When orthorhombic CsPbBr3 (Pnma) is calculated with r²SCAN shifted to the HSE06 gap + SOC, the calculated absorption onset relative to the band gap is 0.15 eV, the direct optical absorption onset E$_{onset}$ at 10 μm⁻¹ is 2.82 eV, the coefficient of direct absorption for 589 nm light is 2.6 per μm and the ideal solar conversion efficiency of a 0.5 micron thick PV cell without phonon-assisted absorption is 26.1 %.
We ran r2SCAN meta-GGA on V4Mo5Cr (P4/mmm) and found that its B$_0$ is 245 GPa.
When triclinic titanium azide trichloride (P$\bar{1}$, No. 2) is calculated with r²SCAN+rVV10, the elastic stiffness C11 is 51.8 GPa, the elastic stiffness C12 is 6.6 GPa, the elastic stiffness C13 is 10.0 GPa, the elastic stiffness C22 is 17.4 GPa, the elastic stiffness C23 is 6.2 GPa and the elastic stiffness C33 is 20.9 GPa.
We ran r2SCAN meta-GGA on Nb4BBi2 (I4/m) and found that its elastic stiffness C16 is 2.1 GPa.
We ran r²SCAN+rVV10 shifted to the HSE06 gap on K4Ce3PuSe8 (R-3m) and found that its calculated absorption onset relative to the band gap is 0.00 eV, its direct optical absorption onset E$_{onset}$ at 10 μm⁻¹ is 4.59 eV, its coefficient of direct absorption for 589 nm light is 0.00 per μm and its ideal solar conversion efficiency of a 0.5 micron thick PV cell without phonon-assisted absorption is 3.7 %.
We ran r²SCAN+rVV10 on tetragonal Sr$_5$OSe$_4$ (I4, No. 79) and found that its 2p-projected electron count per O site in the occupied bands is 5.4, its centre of gravity of the occupied O 2p states with respect to the top of the valence band is -1.30 eV, its 4p-projected electron count per Se site in the occupied bands is 5.4 and its centre of gravity of the occupied Se 4p states with respect to the top of the valence band is -1.18 eV.
We ran r²SCAN+rVV10 on triclinic Ag$_2$PbNpBr$_8$ (P$\bar{1}$, No. 2) and found that its cell volume per atom is 31 A^3/atom.
When triclinic MnSc$_2$VO$_6$ (P1, No. 1) is calculated with r²SCAN+U, the largest sphere-integrated spin magnetic moment is 4.06 Bohr magnetons.
We ran r²SCAN+rVV10 on monoclinic RbAgPaTe$_3$ (P2$_1$/m, No. 11) and found that its E_above_hull is 30 meV atom⁻¹, its cohesion energy is 4.03 eV atom⁻¹, its density is 6.24 g/cm3 and its heat of formation with spin-orbit effects included is -0.960 eV atom⁻¹.
When monoclinic Pd$_2$AgSb$_2$ (C2/m, No. 12) is calculated with r2SCAN meta-GGA, the Re(ε) at 633 nm is -12 and the imaginary part of the relative permittivity at 633 nm is 16.
We ran r²SCAN+rVV10 on monoclinic Ba$_6$Te$_3$Se$_2$S (C2/m, No. 12) and found that its E$_f$ is -2.2 eV atom⁻¹.
We ran r2SCAN meta-GGA on MgNi3Al2 (P4/mmm) and found that its reflectivity at 450 nm is 49 %, its reflectivity at 550 nm is 43 %, its reflectivity at 633 nm is 48 % and its reflectivity at 650 nm is 51 %.
When triclinic C$_{17}$H$_{20}$F$_2$N$_4$O$_3$S (P1, No. 1) is calculated with HSE06 hybrid DFT, the calculated smallest valence-to-conduction band separation at the same k-point is 4.32 eV and the calculated band gap in the presence of spin-orbit coupling is 4.22 eV.
We ran r2SCAN meta-GGA on monoclinic Y$_2$RuSnSi (C2/m, No. 12) and found that its 400–700 nm absorption cross section per volume of a sphere in water in the small-particle limit is 14 μm²/μm³ and its 700–1350 nm absorption cross section per volume of a sphere in water in the small-particle limit is 6.2 μm²/μm³.
We ran r2SCAN meta-GGA on Ag5O2(PO4)2 (P-1) and found that its P-site V$_{zz}$ is -1.99 ×10²¹ V/m² and its quadrupole asymmetry parameter for phosphorus is 0.89.
We ran r²SCAN shifted to the HSE06 gap + SOC on orthorhombic Ca$_4$BiSbS (Cmcm, No. 63) and found that its refractive index in the long-wavelength limit is 2.99, its electronic contribution to the dielectric constant is 8.96, its n at 589 nm is 3.62, its static electronic birefringence is 0.191, its birefringence at a wavelength of 589 nm is 0.094 and its direct optical absorption onset E$_{onset}$ at 1 μm⁻¹ is 1.42 eV.